Beryllium incorporated on the silicon sublattice in α-quartz SiO$_2$ [#154] (overall spin moment 1 μB when the defect charge is +1, 0 μB when it is 0) was studied in r2SCAN + one-dimensional multiphonon theory with HSE06 coupling (remark: the same atoms are lower as another defect; the spin is unsure; from an extrapolated curve; such values missed their lab check badly, and real capture can be far faster), where its hole capture cross section by direct multiphonon emission at 300 K for the defect in charge state 0 equals 2.8e-17 cm².
Within DD-r2SCAN + one-dimensional multiphonon theory with HSE06 coupling, a complex of a vacancy on the silicon sublattice and a vacancy on the silicon sublattice in 4H-SiC (kk configuration on Si sites, total magnetic moment 2 μ_B for q = 0 and 3 μ_B for q = -1) (remark: the same atoms are lower as another defect; the spin is unsure; may be a broken-symmetry spin state; from an extrapolated curve; other routes probably dominate; such values missed their lab check badly, and real capture can be far faster) is found to have a hole capture cross section by direct multiphonon emission at 300 K for the defect in charge state -1 of 7e-22 cm².
A vacancy of Zn in InGaZnO4 [P2/m] (with its cations ordered, net spin 1 μB at charge +1 and 0 μB at charge 0) was studied in DD-r2SCAN + one-dimensional multiphonon theory with HSE06 coupling (remark: one charge is never the lowest (negative U); other routes probably dominate; such values missed their lab check badly, and real capture can be far faster), where its electron trapping cross-section at 300 K, direct multiphonon mechanism, trap charge +1 before capture equals 9.6e-16 cm².
Within r2SCAN + one-dimensional multiphonon theory with HSE06 coupling, a complex of substitutional tellurium and a single vacancy in diamond cubic Si [#227] (overall spin moment 1 μB when the defect charge is +1, 2 μB when it is 0) (remark: the spin is unsure; the carrier changes its orbital on the way; from an extrapolated curve; other routes probably dominate; such values missed their lab check badly, and real capture can be far faster) is found to have an electron trapping cross-section at 300 K, direct multiphonon mechanism, trap charge +1 before capture of 2.4e-16 cm².
Within HSE06 + one-dimensional multiphonon theory, a vacancy on the indium sublattice in zinc-blende InP (overall spin moment 2 μB when the defect charge is -1, 1 μB when it is -2) (remark: the same atoms are lower as another defect; the spin is unsure; the carrier changes its orbital on the way; from an extrapolated curve; such values missed their lab check badly, and real capture can be far faster) is found to have an electron trapping cross-section at 300 K, direct multiphonon mechanism, trap charge -1 before capture of 1.1e-17 cm², an electron trapping cross-section at 150 K, direct multiphonon mechanism, trap charge -1 before capture of 2.6e-18 cm², an electron trapping cross-section at 450 K, direct multiphonon mechanism, trap charge -1 before capture of 1.7e-17 cm², an electron trapping coefficient at 300 K via direct multiphonon emission, trap charge state -1 prior to capture of 4.5e-10 cm³/s and an E$_a$ of the electron capture cross section around 300 K, defect initially in charge state -1 of 0.04 eV.
Tellurium incorporated on the oxygen sublattice in monoclinic HfO$_2$ (O site with Hf coordination number 3 and average bond distance 2.08 Å, supercell moment 0 μB for charge +2, 1 μB for charge +1) was studied in HISS + one-dimensional multiphonon theory with HSE06 coupling (remark: it has rearranged away from the named sites; one charge is never the lowest (negative U); from an extrapolated curve; other routes probably dominate; depends on where the coupling is taken; such values missed their lab check badly, and real capture can be far faster), where its electron trapping cross-section at 300 K, direct multiphonon mechanism, trap charge +2 before capture equals 9.7e-20 cm².
A complex of scandium incorporated on the gallium sublattice and a vacancy on the nitrogen sublattice in wurtzite GaN (spin state with total moment 0 μB for defect charge +3 and 1 μB for defect charge +2, metastable form of the defect at charge +2) was studied in HISS + one-dimensional multiphonon theory with HSE06 coupling (remark: the pair isn't bound at some charges; one vibration describes it poorly; other routes probably dominate; the repulsion is overstated; such values missed their lab check badly, and real capture can be far faster), where its hole capture cross section by direct multiphonon emission at 300 K for the defect in charge state +2 equals 1.7e-21 cm².
C on O's site in β-Ga2O3 [C2/m] (on the O site with 3 Ga neighbours at a mean 1.87 Å, net spin 0 μB at charge 0 and 1 μB at charge -1) was studied in DD-r2SCAN + one-dimensional multiphonon theory with HSE06 coupling (remark: one vibration describes it poorly; from an extrapolated curve; other routes probably dominate; such values missed their lab check badly, and real capture can be far faster), where its electron trapping cross-section at 300 K, direct multiphonon mechanism, trap charge 0 before capture equals 8.5e-23 cm².
Phosphorus incorporated on the silicon sublattice in beta-Si$_3$N$_4$ [#176] (spin state with total moment 1 μB for defect charge 0 and 0 μB for defect charge -1, metastable form of the defect at charge 0) was studied in HISS + one-dimensional multiphonon theory with HSE06 coupling (remark: one charge is never the lowest (negative U); it has rearranged away from the named sites; one vibration describes it poorly; from an extrapolated curve; other routes probably dominate; such values missed their lab check badly, and real capture can be far faster), where its hole capture cross section by direct multiphonon emission at 300 K for the defect in charge state -1 equals 1.1e-18 cm².
Within DD-r2SCAN + one-dimensional multiphonon theory with HSE06 coupling, titanium incorporated on the gallium sublattice in zinc-blende GaAs [#216] (overall spin moment 0 μB when the defect charge is +1, 1 μB when it is 0) (remark: other routes probably dominate; such values missed their lab check badly, and real capture can be far faster) is found to have a hole capture cross section by direct multiphonon emission at 300 K for the defect in charge state 0 of 2.7e-21 cm².
Zinc incorporated on the aluminum sublattice in 2H-AlN (overall spin moment 2 μB when the defect charge is +1, 1 μB when it is 0) was studied in r2SCAN + one-dimensional multiphonon theory with HSE06 coupling (remark: one charge would lose its carrier to a band; such values missed their lab check badly, and real capture can be far faster), where its hole capture cross section by direct multiphonon emission at 300 K for the defect in charge state 0 equals 8.7e-20 cm².
Rhenium incorporated on the zirconium sublattice in monoclinic ZrO$_2$ [#14] (overall spin moment 0 μB when the defect charge is +3, 1 μB when it is +2) was studied in DD-r2SCAN + one-dimensional multiphonon theory with HSE06 coupling (remark: the host also self-traps holes; the repulsion is overstated; such values missed their lab check badly, and real capture can be far faster), where its hole capture cross section by direct multiphonon emission at 300 K for the defect in charge state +2 equals 7e-24 cm².